DFT results

At the transition-state theory on r2SCAN+rVV10 level, the reaction Mo(CO)6 → Mo(CO)5* + CO on chlorine-functionalized SiO$_{2}$(101) in the α-cristobalite phase with 4.9 Cl per nm² (A = 1.63 nm², P = 10 Pa) (remark: this method missed its lab check on sticking probabilities) shows a Arrhenius activation energy of the reaction from the adsorbed state (250 °C) of 1.49 eV, a log10 of the prefactor of the reaction from the adsorbed state in s⁻¹ (250 °C) of 14.0, a log10 of the rate constant of the reaction from the adsorbed state in s⁻¹ (250 °C) of -0.4, a log10 of the reverse rate constant in s⁻¹ (250 °C) of 10.3 and a log10 of the reaction probability per collision (250 °C) of -13.8.